Computed values

Calculations on selenium incorporated on the phosphorus sublattice in orthorhombic As5P in Aem2, #39 (1 in 6) with r²SCAN (remark: doubtful: it includes the strain energy of another functional's geometry) yield a ΔE_sub of 0.55 eV.
Calculations on gallium incorporated on the germanium sublattice (site 1 of 3) in monoclinic ordered Ge0.6Si0.4 in C2/c, #15 (1 in 18) with LAK (remark: doubtful: it includes the strain energy of another functional's geometry) yield a ΔE_sub of 0.49 eV.
With HSE06, we obtain for tetragonal Co4Pt5Zn in P4/mmm, #123 (remark: doubtful: the cell isn't fully relaxed) a K_0 of 163 GPa.
With r2SCAN+D3(BJ)-ATM, we obtain for gallium incorporated on the cadmium sublattice in orthorhombic ordered Mg0.75Cd0.25O in Pmn21, #31 (1 in 4) (remark: doubtful: it includes the strain energy of another functional's geometry) a ΔE_sub of -0.39 eV.
With PBEsol, we obtain for a neutral gallium vacancy (next to 4 P) in monoclinic In4Ga2P5As in Pm, #6 (24-atom cell, from the pure elements) (remark: doubtful) a ΔE_f of 4.18 eV.
With SevenNet-0 (machine-learned potential), we obtain for CaPtO3 in P6322 a C44 of 33.85 GPa, a highest Gamma-point phonon wavenumber of the calculated cell of 613.3 cm^-1, a Poisson's ratio ν_H in the Hill approximation of 0.348, a polycrystalline longitudinal elastic wave velocity v_l of 4.431 km/s, a transverse elastic wave velocity in the polycrystal of 2.138 km/s and a θ_D from elastic constants of 295.4 K.
With r²SCAN, we obtain for phosphorus incorporated on the selenium sublattice (site 1 of 3) in triclinic Nb2Mo2S5Se3 in P1, #1 (1 in 6) a density of electronic states g(E) within roughly 0.4 eV on either side of the Fermi level of 0.518 states/eV per atom.
With PBEsol+SOC, we obtain for a cubic PuTe(110) slab in Fm-3m, #225 (10.9 Å film) a surface energy of 0.94 J/m^2.
Calculations on a rhombohedral HNiOCl(010) slab in R3m, #160 (4.9 Å film) with PBEsol (remark: doubtful: the result may have an error that comes from the set-up or the analysis) yield a maximum site-projected spin moment of 1.551 μ_B.
With PET-OMAD-S (machine-learned potential), we obtain for YScPd4Sn2 in R-3m a K_0 of 116 GPa.
Calculations on trigonal Ni2In2Bi in P3m1, #156 with PBEsol yield a density of electronic states g(E) within roughly 0.4 eV on either side of the Fermi level of 0.505 states/eV per atom.
Calculations on gold incorporated on the zinc sublattice (site 3 of 3) in tetragonal Ca2PdZn4Si3 in P-4m2, #115 (1 in 12) with WC (remark: doubtful: it includes the strain energy of another functional's geometry) yield a ΔE_sub of -0.13 eV.
With SCAN+rVV10, we obtain for a tetragonal HfZrAuAg(110) slab in P4mm, #99 (9.8 Å film) a density of electronic states g(E) within roughly 0.2 eV on either side of the Fermi level of 0.650 states/eV per atom.
Calculations on Al substituting for Si in Hf2ZrSiC4 in P3m1 (1 in 4) with PBEsol (remark: doubtful) yield a cell spin magnetic moment of 0.218 μ_B and a maximum site-projected spin moment of 0.029 μ_B.
Calculations on hexagonal SnZnS2 in P63mc, #186 with vdW-DF-cx yield a Hill shear modulus of 18.03 GPa, an E_Hill of 48.39 GPa, a C11 of 71.31 GPa and a C12 of 39.23 GPa.
With r2SCAN+D3(BJ), we obtain for cubic Zr4Ru7Si6 in Im-3m, #229 a density of electronic states g(E) within roughly 0.4 eV on either side of the Fermi level of 0.590 states/eV per atom.